{"compound": "KMnP (100) surface", "space_group": "#129", "system": "film 3.8 angstroms in thickness", "method": "DFT-PBE", "remark": "not the ground state", "surface energy [J/m²]": 0.65}
{"compound": "bcc Ta (001) surface", "system": "film 6.6 angstroms in thickness", "method": "AM05", "WF [eV]": 3.77, "experimental value": "work function = 4.15 eV (single crystal, (001) face)"}
{"compound": "HfSnO4 (100) surface", "space_group": "#65", "system": "film 3.4 angstroms in thickness", "method": "DFT-PBE", "surface energy [J/m²]": 1.49}
{"compound": "double perovskite Ca3WO6", "method": "DFT-r2SCAN", "mean nearest-neighbour (NN) distance of calcium for a coordination number of 6 [Å]": 2.402}
{"compound": "WMoS3Se", "space_group": "Cm", "method": "PBE+D3(BJ)", "remark": "doubtful", "electron band mass [mₑ]": 0.61}
{"compound": "pyrite-type AuSb2 (001) surface", "system": "film 10.0 angstroms in thickness", "method": "DFT-PBEsol", "average DOS within approximately ±0.2 eV of the Fermi level [states/eV per atom]": 0.368}
{"compound": "Nb4CrN5 (001) surface", "space_group": "#139", "system": "film 11.0 angstroms in thickness", "method": "vdW-DF-cx", "remark": "not the ground state; doubtful: it includes the strain energy of another functional's geometry", "surface energy [J/m²]": 1.52}
{"compound": "Si (001) surface", "space_group": "#12", "system": "H-terminated 4.7 Å slab", "method": "DFT-r2SCAN", "electron affinity [eV]": 3.34}
{"compound": "CrB-type YbSi", "space_group": "Cmcm", "system": "(001) surface, 11.5 Å film", "method": "DFT-PBEsol", "mean nearest-neighbour distance [Å]": 2.706, "film thickness (nucleus to nucleus) [Å]": 10.04, "shortest nearest-neighbor distance [Å]": 2.364}
{"compound": "A-type Sc2O3 (0001) surface", "system": "film 11.1 angstroms in thickness", "method": "rigid-ion Morse (force field)", "surface energy [J/m²]": 0.53}
{"compound": "rock-salt ZrN", "space_group": "Fm-3m", "system": "(110) surface, 11.2 Å film", "method": "DFT-PBEsol", "WF [eV]": 2.86, "experimental value": "ZrN (Fm-3m): work function = 3.9 eV"}
{"compound": "Sn3Ge2Si", "space_group": "#156", "system": "N at the Si position (N_Si), 1 out of 4", "method": "LAK", "remark": "doubtful: it includes the strain energy of another functional's geometry", "substitution energy [eV]": 1.78}
{"compound": "ordered Sc0.5Al0.5N", "space_group": "#8", "method": "DFT-PBEsol", "volume [Å^3/atom]": 9.9}
{"compound": "ordered Hf0.5Zr0.5Se1.5Te0.5", "space_group": "#6", "system": "freestanding sheet, number of layers: 3", "method": "DFT (LDA)", "remark": "doubtful", "average DOS within approximately ±0.2 eV of the Fermi level [states/eV per atom]": 0.150}
{"compound": "Ru2CoCuAl8", "space_group": "#123", "system": "neutral N interstitial (N_i), supercell of 24 atoms", "method": "DFT-PBE", "maximum host-atom displacement [Å]": 0.237}
{"compound": "LaLuO3 (010) surface", "space_group": "#11", "system": "film 7.5 angstroms in thickness", "method": "HSE06@PBE", "remark": "doubtful: the cells may differ in a second way, such as a distortion that only some of them made, so their differences needn't come from the stated change", "ionization potential [eV]": 5.68}